Computed values

LDA gives layered hexagonal (held flat) GaN with Zn on 4.17% of the cation sites and Nb on 2.08% of the cation sites (stress-free, one quasi-random Ga45Zn2NbN48 cell) (remark: not checked against measurements) an energy relative to the wurtzite phase of 437.2 meV per formula unit.